Formula  System  Theory  Remark  C_Q(⁶⁷Zn) [MHz]  Asymmetry parameter of the nuclear quadrupole interaction
a-InGaZnO<sub>4</sub> cooled at a rate of 3 × 10¹² K/s  Zn atom (bonded to 4 O; 2.42 Å from the defect) (the higher in coupling of 2 such) at interstitial H (charge +1; as a hydroxyl; nearest metals In at 2.3 Å, Zn at 2.4 Å, Zn at 2.4 Å, Ga at 2.7 Å and In at 2.8 Å)  r²SCAN  such values missed their lab check; a learned potential made the glass; includes a lasting rearrangement of the glass  20.2  0.48